{"formula": "C₁₁H₂₀N₂O₃", "sg": "P1, No. 1", "case": "under 2 GPa", "xc": "LDA", "calculated minimum vertical band gap [eV]": 4.711}
{"formula": "As1 Ba2 Cs2 P1", "sg": "P4mm, No. 99", "xc": "RPA@r2SCAN", "remark": "doubtful: it includes the strain energy of another functional's geometry", "ΔEf [eV per atom]": -0.86}
{"formula": "Cl4 Li2 Mn1", "sg": "I-4, No. 82", "case": "parallel (FM) spin order", "xc": "HSE", "largest local magnetic moment (spin contribution) [μ_B]": 4.511}
{"formula": "Co1 Ge1 V1", "sg": "P-43m, No. 215", "xc": "r²SCAN", "crystallographic density Dx [g/cm3]": 7.152, "⟨dNN⟩ [Å]": 2.349, "lattice constant a [Å]": 5.534}
{"formula": "La1 P4 Sc1 Y2", "sg": "P2/m, No. 10", "xc": "r²SCAN", "lattice constant a [Å]": 6.977, "length of lattice vector b [Å]": 4.037, "c-axis lattice parameter [Å]": 6.989, "crystallographic density Dx [g/cm3]": 4.343, "⟨dNN⟩ [Å]": 2.824}
{"formula": "Rb3NiO2", "sg": "P42/mnm", "case": "+2.25% uniaxial strain along [110]", "xc": "r2SCAN-L", "largest local magnetic moment (spin contribution) [μ_B]": 0.794}
{"formula": "Nb1 O6 Rb2 Ta1", "sg": "Imm2, No. 44", "case": "sheared by +2.25% between the [010] and [100] axes", "xc": "GGA-PBEsol", "elastic strain energy [meV atom⁻¹]": 2.156, "shearing stress (τ) [GPa]": 2.313}
{"formula": "Gd1 Pd1 Sn2", "sg": "P4/nmm, No. 129", "xc": "LDA (VWN)", "magnetic moment [μB per atom]": 1.77}